Formula, Space group, Case, Method, Remark, Isotropic ⁴⁷Ti hyperfine coupling a [MHz], Axial ⁴⁷Ti hyperfine coupling b (A∥ = a + 2b) [MHz]
rutile TiO2, P42/mnm, "Ga(Ti) center, charge 0, spin 1/2, about C1 symmetry, nucleus: Ti with 6 O at 1.91 to 2.02 Å, 4.57 Å from the atom with the most spin", r²SCAN on HSE06 geometries, in a test radical the isotropic part was over 25% off the all-electron value, -0.23, -0.15